| Crystal | Space group | System | Method | Remark | Result |
|---|---|---|---|---|---|
| monoclinic HfO₂ | - | nearest-neighbor Sc_Hf–Sn_Hf pair, charge 0, spin 1/2, about C1 symmetry, nucleus: Hf with 7 O at 2.04 to 2.23 Å, 2.23 Å from the atom with the most spin | HSE06 | the isotropic part lacks core polarization | smallest-magnitude principal value of the ¹⁷⁷Hf hyperfine tensor -13.4 MHz; principal component of A(¹⁷⁷Hf) with the second-largest magnitude -14.2 MHz; ¹⁷⁷Hf principal hyperfine coupling constant (largest in magnitude) -15.9 MHz |
| reaction TiCpCl3* → TiCl3* + (Cp)* on Si-terminated C54-TiSi2(111) precovered with 8.8 Si per nm² | - | 1.36 nm² of surface per periodic cell | rev-vdW-DF2 | this method missed its lab check on clean surfaces' barriers | Ea from the adsorbed reactant 1.58 eV; energy of the activated complex relative to the reactant in the gas phase 1.00 eV |
| Zn2SnO4 | P4122 | Ir on Zn's site, on the 4a site with 6 O neighbours at a mean 2.13 Å | HSE06 + a hydrogenic model with r²SCAN's band mass | spin-orbit coupling matters here, and is left out; less sure for a partly filled d or f shell; the host's gap may be too narrow | (+1/0) defect level above the top of the valence band 3.28 eV; (+1/0) defect level below the bottom of the conduction band 0.03 eV |
| YAG (Y₃Al₅O₁₂) | - | Se_O | r²SCAN | - | distance between Se and its nearest neighbor Al in the +1 charge state 2.25 Å; magnitude of the Se displacement from its lattice site for defect charge +1 0.45 Å; distance between Se and its nearest neighbor Al in the 0 charge state 2.19 Å; magnitude of the Se displacement from its lattice site for defect charge 0 0.30 Å |
| amorphous mixed oxide of indium, gallium and zinc in the atomic proportions 4:1:1 | - | O atom (bonded to 4 In at 2.05 to 2.39 Å), defect-free, melt-quenched sample 7 | LAK on r²SCAN geometries | such values missed their lab check; a learned potential made the glass | electric quadrupole coupling constant C_Q of the O-17 nucleus 1.91 MHz |
| Si diffusion along the coincidence interface of Ru(0001) with N-terminated TiN(111) | - | matched at 16:13 surface cells, rotated by 13.9°, TiN strained by 0.3% and 0.3% | r²SCAN | this method missed its lab check; an idealized interface | E_seg relative to the most stable bulk Ru site (negative = bound) -0.54 eV |
| amorphous Ga-Zn oxide (Ga:Zn = 1:5) | - | Zn atom (bonded to 4 O; 3.25 Å from the defect) at an O vacancy holding one H (charge +1; as H on metal; the missing O was bonded to 1 Ga and 2 Zn; nearest metals Ga at 1.8 Å, Zn at 1.9 Å, Zn at 2.4 Å, Zn at 3.3 Å and Zn at 3.6 Å) | r²SCAN | not checked against measurements; a learned potential made the glass; without the cell's charged background, about 0.2 eV higher per unit of positive charge; with the core hole its sign may differ | initial-state Zn 1s core-level shift (CLS) from the mean Zn binding energy in the defect-free film -0.41 eV; Zn 1s BE shift (initial state only, same atom, defective minus pristine) 0.15 eV |
| cubic diamond (C) | - | nearest-neighbor Be_C–Hᵢ pair, minimum-energy configuration at every charge state | HSE06 | - | change in defect formation energy at -1.5% volumetric strain under hydrostatic deformation, charge state 0 271 meV; change in defect formation energy at +1.5% volumetric strain under hydrostatic deformation, charge state 0 -271 meV; strain-induced change in formation energy of the defect in charge state 0, most favourable orientation, (001) biaxial strain of -2% 524 meV; strain-induced change in formation energy of the defect in charge state 0, most favourable orientation, (001) biaxial strain of +2% -725 meV; change in defect formation energy at -1% strain under uniaxial stress along [110] for charge state 0, most favorable orientation 79 meV; change in defect formation energy at +1% strain under uniaxial stress along [110] for charge state 0, most favorable orientation -208 meV |
| amorphous Ga-Zn oxide (Ga:Zn = 5:1) | - | Ga atom (bonded to 3 O and 1 H; to 4 O without the defect; 1.65 Å from the defect) at an O vacancy holding one H (charge +1; as H on metal; the missing O was bonded to 3 Ga and 1 Zn; nearest metals Ga at 1.7 Å, Ga at 2.1 Å, Ga at 2.3 Å, Zn at 2.8 Å and Ga at 3.5 Å) | HSE06 on r²SCAN geometries | such values missed their lab check; a learned potential made the glass; the sign means little, as η is near 1 | nuclear quadrupole coupling constant C_Q of ⁷¹Ga 38.6 MHz |
| cubic Mg₃CdTe₄ | P4̄3m | Bi_Mg, alloy with an ordered atomic arrangement | DD-RSH-CAM | spin-orbit coupling matters here, and is left out | (+1/0) defect level above the top of the valence band 2.17 eV; (+1/0) defect level below the bottom of the conduction band 1.18 eV; (0/-1) defect level above the top of the valence band 2.62 eV; (0/-1) defect level below the bottom of the conduction band 0.74 eV |
| Si at the Σ7 (321)[-111] symmetric tilt grain boundary in bcc W | - | substituting on the most open W site, one solute atom per 0.94 nm² | r²SCAN | this method missed its lab check | segregation energy relative to a substitutional site in bulk W (negative = favorable segregation) -0.22 eV |
| short-circuited Pt(111)/Hf₀.₅Zr₀.₅O₂(111)/Pt(111) capacitor with the film in the ferroelectric Pca2_1 phase | - | 6 cation planes thick, ordered alloy, fcc Pt strained to fit the film, abrupt single-domain model, polarization counted from cubic fluorite, with Al in place of all the outermost cations and 1/2 O removed for each outermost cation at its top interface, polarized away from the top interface | LDA on r²SCAN+rVV10 geometries | the same calculation in HSE06 missed its lab check; an electrode reconstructed | φBn at the interface where P points from the electrode into the film 2.05 eV; electron injection barrier at the electrode to which the polarization points 1.98 eV; EF − EV at the interface that the polarisation points away from 1.87 eV; Φp (P pointing toward the interface) 1.94 eV |
| bixbyite Y₂O₃ | - | Ti_Y, charge +2, spin 1/2, on the Y site with 6 O at a mean 2.28 Å, about C1 symmetry, nucleus: O with 4 Y at 2.21 to 2.38 Å, 2.75 Å from the atom with the most spin | PBEsol on HSE06 geometries | - | ¹⁷O A_iso -10.6 MHz; ¹⁷O dipolar hyperfine coupling T (A∥ = a_iso + 2T) -20.6 MHz; spin density integrated over the atom's Voronoi cell 0.134 electrons |
| [Mn(C₆H₅O₂)(H₂O)₄]⁺(aq) | - | octahedral, sextet, ligand bound by 1 phenolic O and 1 phenolic OH, protonated at coordinated phenolic O; ligand, in any protonation state: catecholate | B3LYP-D4/C-PCM with no outer waters | - | bond distance d(O–H) for the H with the most positive atomic charge 0.971 Å; zero-point energy 505.6 kJ mol⁻¹; co-ordination number of the manganese centre 6 |
| gas-phase dissociation Co(CO)(NO)(PMe3) → Co(CO)(PMe3) + NO | - | - | r²SCAN-D4//ωB97X-D3(BJ) | not checked against measurements | BDE(0 K) 2.58 eV |
| N₂H₄(ads) → NH₂NH(ads) + H(ads) on Ru(101̄5) with 0.6 nm⁻² of preadsorbed para-cymene | - | 1.69 nm² cell, cymene: p-cymene | r²SCAN+rVV10//rev-vdW-DF2 | not checked against measurements; the search may have missed a lower arrangement of the layer | energy change of the surface reaction, each species adsorbed on its own -0.57 eV |